At the r2SCAN+rVV10 level, the reaction Si3H8 → SiH(SiH3)2* + H* (opening one of the surface's Si-Si bonds) on Si(100)-(2×1):H with one H per dimer atom (A = 1.18 nm² per cell) shows a length of the new Si-Si bond in the product of 2.34 Å and a product-state length of the newly formed H–Si bond of 1.49 Å.